First-principles data

## 9.7 nm⁻² geminal-silanol α-quartz SiO<sub>2</sub>(0001) modified by 4.2 nm⁻² HCl, recoil ejection of HCl from the surface, non-covalently held HCl, kicked as one body along the outward normal with 0.381 eV, H depth 0.93 Å from the topmost atom, 1.44 nm² cell, 0 K, one trajectory
r2SCAN molecular dynamics results
remark: may be off, as the trajectory didn't conserve energy well
kinetic energy of the HCl along the normal (at 35.8 fs): 0.35 eV
kinetic energy of the HCl along the normal (at 74.8 fs): 0.32 eV
kinetic energy of the HCl along the normal (at 113.8 fs): 0.27 eV
kinetic energy of the HCl along the normal (at 157.3 fs): 0.24 eV
kinetic energy of the HCl along the normal (at 203.8 fs): 0.19 eV
kinetic energy of the HCl along the normal (at 254.8 fs): 0.16 eV